DFT results

interstitial F at the coincidence interface of NiAl(110) with N-terminated wurtzite AlN(000-1), one solute atom per 0.93 nm², matched at 8:11 surface cells, rotated by 12.4°, AlN strained by 3.7% and -2.7% | RPBE (remark: not checked against measurements; an idealized interface, with no sites tried inside the AlN) | most negative segregation energy from an interstitial site in bulk NiAl (negative if segregation is favoured) -3.51 eV